Computed values

At the Tersoff (force field) level, SiGe (Pm, #6) shows a mean atomic volume of 21.3 Å^3/atom.
At the PET-MAD-S 1.6 (machine-learned potential) level, AuSbAsI (R3m, #160) shows an elastic stiffness c11 of 41.60 GPa, an elastic stiffness c12 of 19.50 GPa, an elastic stiffness c13 of 12.13 GPa, an elastic stiffness c33 of 35.46 GPa and an elastic stiffness c44 of -2.64 GPa.
At the optB88-vdW level, copper gallium oxide (CuGaO2) (P4mm, #99) shows an average DOS within approximately ±0.2 eV of the Fermi level of 0.344 states/eV per atom and an average Fermi velocity of 5.296 10⁵ m/s.
When K2NiF4 (I4/mmm) is measured, a = 4.006, c = 13.076 Å (K2NiF4 type, 298 K). According to DFT-PBEsol, Ruddlesden–Popper K2NiF4 has a density of 3.437 g cm⁻³, a mean NN distance of 2.169 Å, a unit cell dimension a of 3.983 Å, a c lattice constant of 12.96 Å and a mean bond length between the Ni site and its 6 nearest neighbours of 1.991 Å.